At the Meep, on r2SCAN level, B3 Fe1 Ta1 [No. 63] shows a contrast of the reticle's dense line/space pattern of 97.0 % and a mask ΔBF between two pitches of 5.7 nm.
According to Meep, on r2SCAN, Dy1 Hg1 [No. 221] has a contrast of the reticle's dense line/space pattern of 92.9 % and a mask ΔBF between two pitches of 12.4 nm.